* HoCo3Cu2 in P6/mmm: HSE06 magnetic moment per atom 1.42 Bohr magnetons per atom